Ni3PtGe2Si2 (Pm, no. 6), +3% [001] uniaxial strain by LDA => density of states within about 0.2 eV of the Fermi level 0.327 states/eV per atom, energy relative to the unstrained cell 4.824 meV/atom, uniaxial stress, positive in tension 3.999 GPa
ZnSnS2 (P4mm, no. 99) by rev-vdW-DF2 (remark: doubtful) => density of states within about 0.2 eV of the Fermi level 0.179 states/eV per atom
ReVTa (Imma, no. 74), under uniaxial strain of +2% in the [001] direction, other dimensions fixed by GGA-PBE => density of states within about 0.2 eV of the Fermi level 0.919 states/eV per atom
NbWTe4 (P-6m2), +2% uniaxial strain along [1-100] by rev-vdW-DF2 => density of states within about 0.2 eV of the Fermi level 0.570 states/eV per atom, energy relative to the unstrained cell 3.045 meV/atom, uniaxial stress, positive in tension 1.985 GPa